Computed values

| Compound | Symmetry | Theory | Result |
|---|---|---|---|
| CeLa3K3Se8 | R-3m, #166 | r2SCAN+rVV10 | electric field gradient V_zz at K -1.01 ×10²¹ V/m²; K quadrupolar asymmetry parameter η_Q 0.08; magnitude of the K quadrupole coupling constant 1.47 MHz; frequency of the uppermost K NQR line 0.736 MHz; electric field gradient V_zz at La 5.49 ×10²¹ V/m²; La quadrupolar asymmetry parameter η_Q 0.31 |
| Sn3Y4 | I-43d, #220 | r2SCAN | single-crystal elastic constant C11 133 GPa; single-crystal elastic constant C12 29.0 GPa; single-crystal elastic constant C44 31.6 GPa |